Calculated properties

SiO2 of TON topology incorporating 9 CF2 bridging units | PBE-D3 | refractive index 1.554 | static permittivity 3.92 | density 2.29 g/cm³